First-principles data

## ScNi2TaO6 (scandium nickel tantalum oxide) (R3)
PBEsol+DMFT results
largest screened d-shell local moment in the paramagnetic phase: 1.870 μ_B
instantaneous d-shell moment (maximum over sites): 1.910 μ_B

## MgNi2O3 (magnesium nickel oxide) (C2/c)
PBEsol+DMFT results
remark: not the ground state
largest screened d-shell local moment in the paramagnetic phase: 1.886 μ_B
instantaneous d-shell moment (maximum over sites): 1.914 μ_B

## HfMnCoRh intermetallic (F-43m)
PBEsol+DMFT results
largest screened d-shell local moment in the paramagnetic phase: 3.835 μ_B
instantaneous d-shell moment (maximum over sites): 3.948 μ_B

## orthorhombic SrMoO3
PBEsol+DMFT results
largest screened d-shell local moment in the paramagnetic phase: 0.449 μ_B
instantaneous d-shell moment (maximum over sites): 1.753 μ_B
quasiparticle mass enhancement factor m*/mb: 1.470